Benchmark for BaNb4O6 (P4/mmm)

Lattice constant a
- calculated, DFT (r2SCAN): 4.192 Å
- measured: 4.182 Å (X-ray diffraction)

Lattice constant c
- calculated, DFT (r2SCAN): 8.215 Å
- measured: 8.213 Å (X-ray diffraction)